When bis(ethylcyclopentadienyl)ruthenium adsorbed on a full inhibitor layer of 1,3-dimethylimidazol-2-ylidene (bound by IMe + H* → C5H9N2*; 0.7 per nm²) on methylated amorphous SiO2 (a model of SiOCH), with 2.8 Si-CH3 and 1.4 OH per nm² (1.45 nm² cell) is calculated with transition-state theory on rev-vdW-DF2//r2SCAN+rVV10 (remark: not checked against measurements; one patch of a glass that a learned potential made; the slab may have a lower form; with estimated vibrations), the Arrhenius activation energy of molecular desorption (250 °C) is 0.73 eV, the log10 of the rate constant of molecular desorption in s⁻¹ (150 °C) is 9.5, the log10 of the rate constant of molecular desorption in s⁻¹ (250 °C) is 11.2 and the log10 of the rate constant of molecular desorption in s⁻¹ (350 °C) is 12.3.

We ran transition-state theory on r2SCAN+rVV10 on RuO4 adsorbed on a full inhibitor layer of hexanethiol (bound by HexSH → C6H13S* + ½ H2; 5.7 per nm²) on bare (0001) face of ruthenium (1.57 nm² supercell) (remark: not checked against measurements; each molecule is taken to wait as the bound ion; the adsorbed precursor is ionized, so this holds only at about one per cell; with estimated vibrations) and found that its Arrhenius activation energy of molecular desorption (250 °C) is 1.01 eV, its log10 of the prefactor of molecular desorption in s⁻¹ (250 °C) is 15.4, its log10 of the rate constant of molecular desorption in s⁻¹ (150 °C) is 3.4, its log10 of the rate constant of molecular desorption in s⁻¹ (250 °C) is 5.7 and its log10 of the rate constant of molecular desorption in s⁻¹ (350 °C) is 7.2.

We ran transition-state theory on r2SCAN+rVV10 on Hf(NO3)4 adsorbed on a full inhibitor layer of butanethiol (bound by BuSH → C4H9* + S* + ½ H2; 2.7 per nm²) on bare (110) face of tungsten (1.48 nm² supercell) (remark: not checked against measurements; the adsorbed precursor is ionized, so this holds only at about one per cell; with estimated vibrations) and found that its Arrhenius activation energy of molecular desorption (250 °C) is 0.88 eV, its log10 of the prefactor of molecular desorption in s⁻¹ (250 °C) is 17.7, its log10 of the rate constant of molecular desorption in s⁻¹ (150 °C) is 7.1, its log10 of the rate constant of molecular desorption in s⁻¹ (250 °C) is 9.2 and its log10 of the rate constant of molecular desorption in s⁻¹ (350 °C) is 10.5.

When H2 adsorbed on amorphous Si3N4 with 4.3 NH2 and 4.3 NH per nm², carrying the product of N-H* + MoO2Br2 → N-MoO2Br* + HBr (1.16 nm² cell) is calculated with transition-state theory on r2SCAN+rVV10 (remark: not checked against measurements; one patch of a glass that a learned potential made; the precursor's own reaction is doubtful; the slab has a lower form), the Arrhenius activation energy of molecular desorption (250 °C) is 0.01 eV, the log10 of the prefactor of molecular desorption in s⁻¹ (250 °C) is 12.8, the log10 of the rate constant of molecular desorption in s⁻¹ (150 °C) is 12.7, the log10 of the rate constant of molecular desorption in s⁻¹ (250 °C) is 12.8, the log10 of the rate constant of molecular desorption in s⁻¹ (350 °C) is 12.8 and the log10 of the rate constant of molecular desorption in s⁻¹ (450 °C) is 12.7.

When benzenethiol adsorbed on OH-terminated amorphous HfO2 (6.7 OH nm⁻²) (1.19 nm² supercell) is calculated with transition-state theory on rev-vdW-DF2//r2SCAN+rVV10 (remark: not checked against measurements; one patch of a glass that a learned potential made), the Arrhenius activation energy of molecular desorption (250 °C) is 0.78 eV, the log10 of the rate constant of molecular desorption in s⁻¹ (150 °C) is 8.3, the log10 of the rate constant of molecular desorption in s⁻¹ (250 °C) is 10.1, the log10 of the rate constant of molecular desorption in s⁻¹ (350 °C) is 11.3 and the log10 of the rate constant of molecular desorption in s⁻¹ (450 °C) is 12.1.